Computed values

When the gas-phase oxidative addition of N₂H₄ to Ru(CH₂CHCH₂)₂ to form Ru(CH₂CHCH₂)₂(NH₂)₂ is calculated with ωB97X-D3(BJ), the Hirshfeld atomic charge on ruthenium in reactant 1 is 0.36 e, the N-N bond length (reacting bond, second reactant) is 1.42 Å, the N-N Mayer bond order (reacting bond, second reactant) is 1.08 and the Hirshfeld charge of the reacting N atom in the second reactant is -0.23 e.